Calculated properties

Q: What does G₀W₀@PBEsol give for Heusler ScCu2Al (start: PBEsol)?
A: The τe at 2 eV (G₀W₀, PBEsol starting point) is 10.1 fs, the PBEsol+G₀W₀ inelastic mean free path (IMFP) of 2 eV electrons is 3.14 nm, the hole lifetime at 2 eV (G0W0 on PBEsol) is 5.9 fs, the PBEsol+G₀W₀ inelastic mean free path (IMFP) of 2 eV holes is 2.9 nm and the PBEsol+G₀W₀ inelastic mean free path (IMFP) of 5 eV electrons is 0.8 nm.

Q: What does G₀W₀@PBEsol give for ordered Ba0.5Sr0.5 (Cmmm, No. 65) (start: PBEsol)?
A: The τe at 2 eV (G₀W₀, PBEsol starting point) is 1.81 fs, the PBEsol+G₀W₀ inelastic mean free path (IMFP) of 2 eV electrons is 0.9 nm, the hole lifetime at 2 eV (G0W0 on PBEsol) is 1.1 fs, the PBEsol+G₀W₀ inelastic mean free path (IMFP) of 2 eV holes is 0.6 nm and the PBEsol+G₀W₀ inelastic mean free path (IMFP) of 5 eV electrons is 0.3 nm.

Task: estimate the G₀W₀@PBEsol result for L21 Co2FeAl.
Answer: τe at 2 eV (G₀W₀, PBEsol starting point) 4.4 fs, PBEsol+G₀W₀ inelastic mean free path (IMFP) of 2 eV electrons 3.9 nm, PBEsol+G₀W₀ inelastic mean free path (IMFP) of 5 eV electrons 1.1 nm, hole lifetime at 2 eV (G0W0 on PBEsol) 5.5 fs, PBEsol+G₀W₀ inelastic mean free path (IMFP) of 2 eV holes 0.8 nm and ratio of majority-spin to minority-spin electron inelastic mean free paths at 2 eV (G0W0 on PBEsol) 4.7

Q: What does G₀W₀@PBEsol give for Au2InGa2 (P63/mmc) (start: PBEsol)?
A: The τe at 2 eV (G₀W₀, PBEsol starting point) is 11.8 fs, the PBEsol+G₀W₀ inelastic mean free path (IMFP) of 2 eV electrons is 11.9 nm, the hole lifetime at 2 eV (G0W0 on PBEsol) is 9.2 fs, the PBEsol+G₀W₀ inelastic mean free path (IMFP) of 2 eV holes is 8.2 nm and the PBEsol+G₀W₀ inelastic mean free path (IMFP) of 5 eV electrons is 2.5 nm.

Task: estimate the G₀W₀@PBEsol result for FeCo4Al3 (Im-3m, No. 229).
Answer: τe at 2 eV (G₀W₀, PBEsol starting point) 3.9 fs, PBEsol+G₀W₀ inelastic mean free path (IMFP) of 2 eV electrons 2.7 nm, PBEsol+G₀W₀ inelastic mean free path (IMFP) of 5 eV electrons 1.3 nm, hole lifetime at 2 eV (G0W0 on PBEsol) 3.4 fs, PBEsol+G₀W₀ inelastic mean free path (IMFP) of 2 eV holes 0.4 nm and ratio of majority-spin to minority-spin electron inelastic mean free paths at 2 eV (G0W0 on PBEsol) 3.5

Q: What does G₀W₀@PBEsol give for Cu5ZnP (P4/mmm, No. 123) (start: PBEsol)?
A: The τe at 2 eV (G₀W₀, PBEsol starting point) is 11.0 fs, the PBEsol+G₀W₀ inelastic mean free path (IMFP) of 2 eV electrons is 9.4 nm, the hole lifetime at 2 eV (G0W0 on PBEsol) is 12.8 fs, the PBEsol+G₀W₀ inelastic mean free path (IMFP) of 2 eV holes is 2.3 nm and the PBEsol+G₀W₀ inelastic mean free path (IMFP) of 5 eV electrons is 3.0 nm.

Q: What does G₀W₀@PBEsol give for Ti4Cd3 (I4/mmm, No. 139) (start: PBEsol)?
A: The τe at 2 eV (G₀W₀, PBEsol starting point) is 3.4 fs, the PBEsol+G₀W₀ inelastic mean free path (IMFP) of 2 eV electrons is 0.9 nm, the hole lifetime at 2 eV (G0W0 on PBEsol) is 3.2 fs, the PBEsol+G₀W₀ inelastic mean free path (IMFP) of 2 eV holes is 1.3 nm and the PBEsol+G₀W₀ inelastic mean free path (IMFP) of 5 eV electrons is 0.7 nm.

Task: estimate the G₀W₀@PBEsol result for Fe4Ir (I4/m, No. 87).
Answer: τe at 2 eV (G₀W₀, PBEsol starting point) 3.1 fs, PBEsol+G₀W₀ inelastic mean free path (IMFP) of 2 eV electrons 1.1 nm, PBEsol+G₀W₀ inelastic mean free path (IMFP) of 5 eV electrons 1.0 nm, hole lifetime at 2 eV (G0W0 on PBEsol) 3.7 fs, PBEsol+G₀W₀ inelastic mean free path (IMFP) of 2 eV holes 0.8 nm and ratio of majority-spin to minority-spin electron inelastic mean free paths at 2 eV (G0W0 on PBEsol) 12.4